Calculated properties

clean cubic TaN(100) in a distorted geometry, C atom (bonded to N and 3 C; one of 2 alike) of intact adsorbed SiH2(NHtBu)2, areal coverage of 0.65 per square nanometer; r2SCAN ΔSCF on r2SCAN+rVV10 geometries (remark: not checked against measurements; the thin slab distorts; the surface is metastable, as it has a lower form; the slab is probably too thin, so it may be 0.4 eV off; the hole is probably overscreened in this small cell); core-level C 1s binding-energy shift (relative to C bonded to N and 3 C in gaseous SiH2(NHtBu)2, after adding the adsorbate-free surface's work function) -0.50 eV; final-state (screening) part of the C 1s shift (relative to C bonded to N and 3 C in gaseous SiH2(NHtBu)2, after adding the adsorbate-free surface's work function) -1.70 eV
hexagonal gallium(III) nitride, defect pair of substitutional As on the N site and substitutional Li on the Ga site, charge -1, spin 1/2, about C3v symmetry, nucleus: Ga with 4 N at 1.89 to 1.97 Å, 3.57 Å from the atom with the most spin, mean of 6 alike; PBEsol on HSE06 geometries (remark: the isotropic part lacks core polarization); isotropic hyperfine parameter a(⁶⁹Ga) -14.6 MHz; b(⁶⁹Ga) (axial hf term, A∥ = a + 2b) 0.31 MHz
bixbyite yttria, substitutional Ir on the Y site, at the 8a Wyckoff position with 6 O nearest neighbours, average distance 2.28 Å; HSE06 (remark: this charge state isn't settled); nearest-neighbour distance dNN of Ir (neighbour: O), charge -3 1.99 angstrom; off-center distance of the Ir dopant, charge state -3 1.32 angstrom; nearest-neighbour distance dNN of Ir (neighbour: O), charge -4 2.05 angstrom; off-center distance of the Ir dopant, charge state -4 1.42 angstrom
InGaZnO₄ (amorphous, low density, 5.24 g/cm³), O atom (bonded to 2 In and 1 Ga; 2.60 Å from the defect) at an O vacancy with one H 2.5 Å away (charge -1; as H on metal; the missing O was bonded to 1 In and 2 Zn; the metals nearest to the vacant site are Zn at 1.2 Å, In at 1.9 Å, Zn at 2.8 Å, Ga at 3.1 Å and Ga at 3.4 Å); LAK on r2SCAN geometries (remark: such values missed their lab check; a learned potential made the glass; metals trap two of the electrons, and in HSE06 such forms are almost never as stable as charge +1); ¹⁷O quadrupole coupling constant (C_Q) 3.60 MHz
hydroxylated α-Al₂O₃(0001) surface bearing 15.3 bridging OH per nm², reaction O-H* + SnCl4 → O-SnCl3* + HCl (first ligand exchange), simulation cell of area 1.37 nm²; RPBE//r2SCAN+rVV10 (remark: not checked against measurements); adsorption energy E_ads of the reactant (negative = exothermic) 0.49 eV; energy of reaction ΔEr (reactants and products both separated) 0.59 eV; energy of the separated products relative to the separated reactants for the best site identified 0.13 eV; reaction energy ΔE from non-interacting reactants to adsorbed products, desorption not included 0.63 eV; ΔE_des (gaseous product) -0.04 eV
amorphous indium zinc oxide with an atomic In:Zn ratio of 2:1, In atom (bonded to 5 O; 3.64 Å from the defect) at an O vacancy (charge +2; the missing O was bonded to 2 In and 1 Zn; nearest metals In at 2.4 Å, Zn at 2.6 Å, In at 2.8 Å, In at 3.0 Å and In at 3.1 Å); HSE06 on r2SCAN geometries (remark: such values missed their lab check, which had only other elements; a learned potential made the glass); ¹¹⁵In nuclear quadrupole coupling constant (C_Q) -243 MHz
bulk HfF₄ crystal (space group C2/c), etch reaction HfF4(s) + 2 iPrOH(g) → HfF2(OiPr)2(g) + 2 HF(g); ωB97M-V//r2SCAN+rVV10 (remark: only r2SCAN+rVV10 has a lab check's verdict); overall reaction energy per atom removed 3.45 eV
reaction Ir(CH2CHCHCH2)(Cp)* → Ir(CH2CHCCH2)(Cp)* + H* on Ir(211); optB88-vdW//rev-vdW-DF2 (remark: the same calculation in rev-vdW-DF2 missed its lab check; the barrier may be too low, as DFT didn't follow the whole path; DFT didn't follow the whole path); forward activation barrier from the adsorbed reactant 0.25 eV
zinc-blende aluminum arsenide (space group F4̄3m, cubic), As vacancy, net spin moment: 0 μB for charge +3, 1 μB for charge +2; DD-r2SCAN (remark: one charge is never the lowest (negative U); such barriers missed their lab check, and real ones can be far lower); classical barrier to hole trapping by the defect in charge state +2, from configuration-coordinate curves 0.01 eV; Marcus hole-capture barrier, q = +2 0.00 eV
cubic gallium(III) arsenide, defect pair of a Ga antisite on the As site and an As vacancy, q = -1; r2SCAN (remark: such values missed their lab check; one k-point can split like atoms by about 0.3 eV); initial-state As 3d core-level binding energy shift relative to the pristine crystal for an atom 3.3 Å from the defect center -0.27 eV; initial-state As 3d core-level binding energy shift relative to the pristine crystal for an atom 3.5 Å from the defect center -0.13 eV; initial-state As 3d core-level binding energy shift relative to the pristine crystal for an atom 4.4 Å from the defect center -0.23 eV; initial-state As 3d core-level binding energy shift relative to the pristine crystal for an atom 4.5 Å from the defect center -0.36 eV; initial-state As 3d core-level binding energy shift relative to the pristine crystal for an atom 5.1 Å from the defect center -0.09 eV; initial-state As 3d core-level binding energy shift relative to the pristine crystal for an atom 5.2 Å from the defect center -0.17 eV
an N dangling bond (backed by two Si and one Ga) with O in place of the N near the interface of Si3N4 on the polar faces of Al0.25Ga0.75N, 1.4 Å into the amorphous Si3N4 from interface 1, the metal face, (0001), of Al0.25Ga0.75N against Si3N4; r2SCAN (remark: one site in one model; one charge is only metastable; the glass itself may hold the carrier; the defect moves or rebonds away from this site; the same calculation in HSE06 missed its lab check); Et − Ev (0/-1), Al₀.₂₅Ga₀.₇₅N 3.50 eV
a single Fe adatom on monolayer 1T-ZrS2; PBEsol (remark: the same calculation in r2SCAN+rVV10 missed its lab check on metal adatoms); atomic adsorption energy with respect to the isolated atom (negative means binding) -5.012 eV
Ga₂O₃ in the amorphous phase, O atom (bonded to 3 Ga at 1.85 to 1.89 Å) (the higher in coupling of 2 such), quenched sample no. 8, free of defects; r2SCAN with semicore states (remark: such values missed their lab check; a learned potential made the glass); ¹⁷O quadrupole coupling constant (C_Q) 6.41 MHz
hydroxyl-terminated hexagonal La₂O₃(0001) with a surface OH density of 10.0 nm⁻², O atom (in AlClHO; bonded to H and Al; accepting an H bond from O) of the adsorbed product of the step O-AlCl2* + H2O → O-AlCl(OH)* + HCl (earlier: AlCl3 monomer binds at O-H and loses Cl as HCl), areal coverage of 0.83 per square nanometer; HSE06 ΔSCF on r2SCAN+rVV10 geometries (remark: its lab check passed, but had no case like this; one of several forms of this termination; the surface is metastable, as it has a lower form; the product may have lower forms; a little less sure, as it converged slowly); BE(O 1s) relative to E_vac of the surface prior to adsorption (single-line experimental calibration) 535.58 eV
amorphous phase of In-Ga-Zn-O with 2:3:1 cation stoichiometry, In atom (bonded to 6 O; 2.86 Å from the defect) at an O vacancy (charge 0; the missing O was bonded to 1 In and 2 Ga; nearest metals In at 1.6 Å, Ga at 1.8 Å, Ga at 2.1 Å, In at 2.9 Å and In at 3.6 Å); r2SCAN (remark: such values missed their lab check, which had only other elements; a learned potential made the glass; the sign means little, as η is near 1); ¹¹⁵In nuclear quadrupole coupling constant (C_Q) -56 MHz; quadrupolar asymmetry parameter ηQ 0.99
α-quartz germania (space group P3₁21, trigonal), substitutional Mg on the Ge site, total magnetic moment 0 μB for q = 0 and 1 μB for q = -1, metastable configuration at q = -1; r2SCAN (remark: it has rearranged away from the named sites; one vibration describes it poorly; such values missed their lab check); Huang–Rhys factor in charge state 0, starting from the geometry of charge state -1 84; effective harmonic phonon energy of the q = 0 potential energy curve in the 0/-1 configuration coordinate diagram 24 meV; effective harmonic phonon energy of the q = -1 potential energy curve in the 0/-1 configuration coordinate diagram 27 meV; full width at half maximum of the emission band at 0 K for hole capture at charge -1 0.55 eV
Ge(100)-(2×1)-H with singly H-terminated dimer atoms, reaction Ge-H* + SiH2Cl2 → Ge-SiH2Cl* + HCl (ligand exchange on a hydrogen-ended surface), surface supercell of 1.28 nm²; transition-state theory on ωB97M-V//r2SCAN+rVV10 with a CCSD(T) cluster correction (remark: not checked against measurements); log rate (base 10, s⁻¹ per free site) with the gas at 1 Torr as the initial state, at 100 °C -19.8; log rate (base 10, s⁻¹ per free site) with the gas at 1 Torr as the initial state, at 200 °C -15.2; log rate (base 10, s⁻¹ per free site) with the gas at 1 Torr as the initial state, at 300 °C -12.1; log rate (base 10, s⁻¹ per free site) with the gas at 1 Torr as the initial state, at 400 °C -10.0; log k (base 10, s⁻¹) referenced to the adsorbed state, T = 100 °C -12.9; log k (base 10, s⁻¹) referenced to the adsorbed state, T = 200 °C -7.5
CH₃OH* → CH₃* + OH* on the Ru(0001) surface with 1.9 (Cp) nm⁻² preadsorbed, A = 1.59 nm²; optB88-vdW//rev-vdW-DF2 (remark: not checked against measurements); reaction energy relative to isolated adsorbed species, without coadsorbate interactions -0.80 eV
amorphous Si₄₄O₆₆ cell representing SiOₓ at x = 1.5, reaction Si-O + HCl → Si-Cl + H-O of one molecule with one Si-O bond, one site chosen for a low TS energy: bond length 1.66 Å, Si under attack bound to 3 O and 1 Si, departing O bound to 2 Si, ∠Si–O–Si = 121°; transition-state theory on r2SCAN+rVV10 (remark: not checked against measurements; the glass is a bond-switching model; may be several orders of magnitude too high; rough, as the saddle's unstable mode wasn't resolved; a higher saddle may lie on the way; no tunnelling or back reaction); base-10 logarithm of the unimolecular rate constant in s⁻¹ for reaction of the pre-reactive complex at 25 °C 2.4; log10 of the rate in s⁻¹, normalized per bond, at the equilibrium gas loading for 1 bar and 25 °C -4.0
ZrC (zirconium monocarbide) (space group Fm3̄m, cubic), vacancy-mediated migration of Pd, substitutional on the Zr site, paired with V_Zr; PBEsol on r2SCAN geometries (remark: not checked against measurements; a lower path may be missing; activation energies built on it missed their lab check); Em (3D) 5.10 eV; highest saddle-point energy for solute jumps, relative to the most stable solute–vacancy pair 5.09 eV
reaction Rh(CH2CHCHCH2)(Cp)* → Rh(Cp)* + CH2CHCHCH2* on Rh(211) precovered with 1.7 (Cp) per nm², A = 1.78 nm²; rev-vdW-DF2 (remark: this method missed its lab check on clean surfaces' barriers; the layer rearranges into a higher form than its reference, and a lower one may exist; the search may have missed a lower arrangement of the layer); forward activation barrier from the adsorbed reactant 0.31 eV; ETS relative to the gas-phase reactant -2.42 eV; change in apparent activation energy relative to the clean surface, both measured from the gas phase 1.34 eV
diamond cubic Si (space group Fd-3m), Zn on Si's site next to interstitial C, net spin 1 μB at charge +1 and 0 μB at charge 0; r2SCAN + one-dimensional multiphonon theory with HSE06 coupling (remark: it has rearranged away from the named sites; the same atoms are lower as another defect; such values missed their lab check badly, and real capture can be far faster); hole capture cross section by direct multiphonon emission at 300 K for the defect in charge state 0 1.4e-16 cm²
gaseous RhCp(CO)(NCMe), name: (acetonitrile)(carbonyl)(cyclopentadienyl)rhodium; G0W0@ωB97X-D3(BJ)//ωB97X-D3(BJ) (remark: not checked against measurements); negative of the energy of occupied level 1 relative to vacuum, counted from the highest, degenerate levels grouped 6.2 eV; negative of the energy of occupied level 2 relative to vacuum, counted from the highest, degenerate levels grouped 7.2 eV; negative of the energy of occupied level 3 relative to vacuum, counted from the highest, degenerate levels grouped 7.9 eV; negative of the energy of occupied level 4 relative to vacuum, counted from the highest, degenerate levels grouped 8.6 eV; negative of the energy of occupied level 5 relative to vacuum, counted from the highest, degenerate levels grouped 9.0 eV; negative of the energy of occupied level 6 relative to vacuum, counted from the highest, degenerate levels grouped 9.5 eV
heavily cadmium-doped AlP (F-43m, 1.5×10²¹ dopant atoms/cm³ on 6.25% of the aluminum sites), non-SOC calculation, ordered array of neutral impurities, host at its undoped r2SCAN lattice constants; HSE06 on r2SCAN geometries (remark: not checked against measurements); free holes per dopant 1; calculated bandgap of the undoped material 2.284 eV